ωB97M-V/SMD//B3LYP-D4 run on aqueous cleavage of the Si-Si bond of Si(OSiH3)(SiH3)2-SiH3 (a cluster model of silicon under its native oxide) by F⁻, 3 further explicit waters, etchant at 1 mol/L, associative path (remark: this method missed its lab check) finished: Gibbs free energy of activation ΔG‡ at 25 °C for the greatest climb from the reactants or any previously reached minimum = 87.9 kJ/mol, log10 of the pseudo-first-order Eyring rate constant per bond in s⁻¹ at 25 °C and 1 mol/L etchant = -2.6, log_10 of the second-order transition-state theory rate constant per bond in M⁻¹ s⁻¹ (25 °C, dilute limit) = -2.6
BEEF-vdW on rescaled rev-vdW-DF2 geometries run on Ga_Ir in IrSi(011) (Si-terminated, site depth 0.6 Å), axes b < a < c, Ga relaxes off the site (remark: the same calculation in rev-vdW-DF2 missed its lab check on pure metals; reference state: a whole plane shifted sideways, so it may depend on the slab's size) finished: energy of the impurity at this site relative to the same kind of site 3.5 Å deep (negative means more stable here) = -0.67 eV
r2SCAN-D4//ωB97X-D3(BJ) run on the gas-phase dissociative ionization e⁻ + AsH2(OEt) → AsH(OEt)⁺ + H + 2 e⁻ (remark: not checked against measurements) finished: thermodynamic threshold (T = 0 K) = 10.74 eV
r²SCAN run on an SnS-type monolayer of GeSe, at +4% strain along the armchair axis with the other axis held, in a form with the cell's two metals shifted opposite ways, on the polar form's lattice (remark: not checked against measurements) finished: energy referenced to the polar state = 232.73 meV per 4-atom cell
r2SCAN+rVV10 run on free-standing brookite TiO2 nanosheet with (010) faces and 4 cation layers, indexed on a 9.2 × 5.4 × 5.1 Å cell, bare (remark: not checked against measurements) finished: surface stress component parallel to the 5.12 Å lattice vector (positive = tensile) = 0.69 N/m, transverse surface stress (90° to the 5.12 Å cell axis, tensile > 0) = -2.17 N/m, magnitude of the surface shear stress along the 5.12 Å cell edge = 0.00 N/m
r2SCAN ΔSCF on r2SCAN+rVV10 geometries run on α-cristobalite SiO2(101) with 4.9 single silanols per nm², C atom (bonded to 2 H, O and C; one of 4 alike) of intact adsorbed Hf(OEt)4, coverage 0.61 per nm² (remark: its lab check passed, but had no case like this; at best metastable, as a reacted form is lower) finished: binding energy Eb of the carbon 1s level with respect to the vacuum level of the surface without adsorbates (calibrated to one measured line) = 291.44 eV
r²SCAN run on orthorhombic tantalum(V) nitride, ruthenium dopant on a tantalum site, on the 8f site with 6 N neighbours at a mean 2.09 Å finished: minimum Ru–N interatomic distance in charge state +3 = 1.94 angstrom, Ru off-site displacement, q = +3 = 0.13 angstrom, minimum Ru–N interatomic distance in charge state -1 = 2.00 angstrom, Ru off-site displacement, q = -1 = 0.07 angstrom, minimum Ru–N interatomic distance in charge state -2 = 2.02 angstrom, Ru off-site displacement, q = -2 = 0.13 angstrom
HSE06 + Boltzmann transport with a constant mean free path run on Au2TiAl intermetallic (space group Fm-3m, cubic), r2SCAN structure (remark: not checked against measurements; the lattice has imaginary phonons at 295 K in one or more functionals) finished: orbital MR (B ⊥ I, Bλ = 100 T nm, three-axis average) = 0.40 %, orbital MR (B ⊥ I, Bλ = 1000 T nm, three-axis average) = 6.6 %, orbital magnetoresistance with field parallel to current (average of three axes, B times mean free path = 100 T nm) = 0.36 %, orbital magnetoresistance with field parallel to current (average of three axes, B times mean free path = 1000 T nm) = 6.3 %
HSE06 run on low-density a-InGaZnO4 model with ρ = 5.24 g·cm⁻³, O vacancy (charge +1; the missing O was bonded to 1 In, 1 Ga and 1 Zn; nearest metals Ga at 1.7 Å, In at 2.2 Å, Zn at 3.0 Å, Zn at 3.4 Å and Zn at 3.8 Å) (remark: not checked against measurements; a learned potential made the glass) finished: energy above the average of the two neighbouring charge states (positive values indicate a form that is never stable) = 0.70 eV
LAK on r2SCAN geometries run on Ge (Fd-3m) with Ga on 3.12% of the Ge sites (1.4×10²¹ cm⁻³), periodic array of neutral dopants, at the undoped r2SCAN lattice, no spin-orbit coupling, conduction band edge taken at L (remark: not checked against measurements) finished: E_VBM − EF (pristine host, rigid bands, equal hole concentration) = 0.486 eV, rigid-band density of states at the Fermi level of the undoped host at the same hole concentration = 4.9e+21 per eV per cm³
transition-state theory on rev-vdW-DF2//r2SCAN+rVV10 run on Cu(100), with half a layer of Cl in fourfold hollows (c(2×2)), butanethiol adsorbed, 1.01 nm² cell, gas at 10 Pa (remark: not checked against measurements) finished: log10 of the equilibrium site occupancy (fraction of sites) by the intact molecule at 250 °C, neglecting reactions = -9.4
LAK on r2SCAN geometries run on amorphous In-Ga-Zn-O (In:Ga:Zn = 1:3:6), O atom (of a hydroxyl; neighbours Ga at 2.01 Å (which has 4 O), Zn at 2.07 Å (4 O), In at 2.27 Å (5 O); H at 1.013 Å; 1.01 Å from the defect) at interstitial H (charge +1; as a hydroxyl; nearest metals Ga at 2.4 Å, In at 2.6 Å, In at 2.6 Å, Zn at 2.7 Å and Zn at 2.9 Å) (remark: such values missed their lab check; a learned potential made the glass; the sign means little, as η is near 1) finished: C_Q(¹⁷O) = -3.99 MHz, quadrupole asymmetry parameter η = 0.98
r2SCAN+rVV10 run on hydroxylated wurtzite ZnO(0001) with 5.6 bridging OH per nm², after replacing 5.5 OH per nm² by F, 1.08 nm² cell (remark: the polar slab has an unscreened field) finished: initial-state mean Bader charge of the surface zinc atoms that go on to bond 1 added F = 1.29 e, mean atoms-in-molecules (AIM) Bader charge after the modification for surface Zn having 1 added F in its coordination shell = 1.32 e, average initial length of the Zn–O back bonds left unbroken by the modification, for surface Zn atoms that bond to 1 added F = 1.943 angstrom, final mean length of surviving Zn–O back bonds at surface Zn coordinated by 1 added F = 1.936 angstrom
LAK on r2SCAN geometries run on amorphous ternary oxide containing gallium and zinc in a mole ratio of 5 to 1, Ga atom (neighbours O at 1.81, 1.82 and 1.84 Å; H at 1.56 Å; nearest metal Ga at 2.81 Å; 1.56 Å from the defect) at an O vacancy holding two H (charge +2; as one H on metal and a hydroxyl; the missing O was bonded to 3 Ga; nearest metals Ga at 1.8 Å, Ga at 1.9 Å, Ga at 2.2 Å, Ga at 3.4 Å and Ga at 3.7 Å) (remark: such values missed their lab check; a learned potential made the glass) finished: ⁷¹Ga QCC (C_Q) = -13.7 MHz, quadrupole asymmetry parameter η = 0.88
rev-vdW-DF2 run on 1L HfSe2 on 1L ZrSe2 with parallel alignment and AbC-AbC stacking order, sites lettered from the bottom, anions in capitals, strained to a common lattice (remark: not checked against measurements) finished: Δφ (electrostatic potential in vacuum, above minus below) = 53.0 mV, frequency of the shearing vibration between rigid layers = 17.0 cm⁻¹, rigid-layer breathing mode frequency = 31.4 cm⁻¹
ωB97M-V/C-PCM//B3LYP-D4 run on aqueous InCl2(H2O)-SbH2 + HCl reaction (In–Sb cleavage, InSb cluster model), 3 further explicit waters, etchant at 1 mol/L, its parts already together, a path on which the metal first binds the new group (remark: this method missed its lab check; the change with temperature is unreliable; the metal has fewer neighbors than in many solids, so may react far more easily than its film; the metal may hold too few waters; ωB97M-V's barriers on metals are below measured ones) finished: log10 of the Eyring rate constant per bond (s⁻¹) at 80 °C and 1 M preassociated etchant = -1.1